DFT results

We ran DFT-LDA on La2W4PbSiGe2C2 (I4mm) (remark: doubtful: it includes the strain energy of another functional's geometry) and found that its energy of mixing from La2W4SiGe3C2 and La2W4Pb3SiC2 in the I4mm structure is -1.968 meV/atom.